Simulation summary

PBEsol, for the best-conducting or the mean polarisation gives Sn2AlZr5 in #140 (wavelength: 633, thickness: 10) (remark: above a zero of ε1 at 1.71 eV that is too damped to count) an energy of the lowest plasmon for the best-conducting or the mean polarisation of 16.04 eV. r2SCAN, for the best-conducting or the mean polarisation predicts that Ga2CoY in #63 (wavelength: 633, thickness: 10) (remark: above a zero of ε1 at 1.55 eV that is too damped to count) has an energy of the lowest plasmon for the best-conducting or the mean polarisation of 14.26 eV. r2SCAN, for the best-conducting or the mean polarisation gives Pt4HfMg3 in #51 (remark: above a zero of ε1 at 0.64 eV that is too damped to count) an energy of the lowest plasmon for the best-conducting or the mean polarisation of 14.57 eV. PBEsol, for the best-conducting or the mean polarisation predicts that Al3Ti5C in #193 (wavelength: 633, thickness: 10) (remark: above a zero of ε1 at 3.83 eV that is too damped to count) has an energy of the lowest plasmon for the best-conducting or the mean polarisation of 16.29 eV. r2SCAN, for the best-conducting or the mean polarisation gives In4ZrMg2 in #139 (remark: above a zero of ε1 at 0.87 eV that is too damped to count) an energy of the lowest plasmon for the best-conducting or the mean polarisation of 12.25 eV. r2SCAN, for the best-conducting or the mean polarisation gives VPuSi3 in #194 (remark: above a zero of ε1 at 4.11 eV that is too damped to count) an energy of the lowest plasmon for the best-conducting or the mean polarisation of 17.48 eV. r2SCAN, for the best-conducting or the mean polarisation gives Ca3IrSi3 in Cmcm (remark: above a zero of ε1 at 1.10 eV that is too damped to count) an energy of the lowest plasmon for the best-conducting or the mean polarisation of 15.03 eV. r2SCAN+rVV10, for the best-conducting or the mean polarisation gives Pd3Se2 in R32 (remark: above a zero of ε1 at 0.48 eV that is too damped to count) an energy of the lowest plasmon for the best-conducting or the mean polarisation of 17.05 eV. r2SCAN, for the best-conducting or the mean polarisation gives Ga12AuY4 in #229 an energy of the lowest plasmon for the best-conducting or the mean polarisation of 14.13 eV. r2SCAN+rVV10, for the best-conducting or the mean polarisation predicts that Pd3BaSb2 in #12 (remark: above a zero of ε1 at 2.90 eV that is too damped to count) has an energy of the lowest plasmon for the best-conducting or the mean polarisation of 12.26 eV. r2SCAN, for the best-conducting or the mean polarisation gives Ga9Rh2Sc3 in #71 (remark: above a zero of ε1 at 0.64 eV that is too damped to count) an energy of the lowest plasmon for the best-conducting or the mean polarisation of 15.19 eV. r2SCAN+rVV10, for the best-conducting or the mean polarisation predicts that NiSc2Si in #38 (remark: above a zero of ε1 at 3.33 eV that is too damped to count) has an energy of the lowest plasmon for the best-conducting or the mean polarisation of 15.16 eV. r2SCAN, for the best-conducting or the mean polarisation gives Sc4GeSe3 in #12 (remark: above a zero of ε1 at 1.32 eV that is too damped to count) an energy of the lowest plasmon for the best-conducting or the mean polarisation of 17.97 eV. PBEsol, for the best-conducting or the mean polarisation gives LaCaGe3 in #69 (wavelength: 555, thickness: 200) (remark: above a zero of ε1 at 0.38 eV that is too damped to count) an energy of the lowest plasmon for the best-conducting or the mean polarisation of 12.90 eV. r2SCAN, for the best-conducting or the mean polarisation gives VTaC in #156 (remark: above a zero of ε1 at 0.35 eV that is too damped to count) an energy of the lowest plasmon for the best-conducting or the mean polarisation of 11.81 eV. r2SCAN, for the best-conducting or the mean polarisation predicts that Bi2PdCa in #129 (remark: above a zero of ε1 at 2.76 eV that is too damped to count) has an energy of the lowest plasmon for the best-conducting or the mean polarisation of 12.99 eV.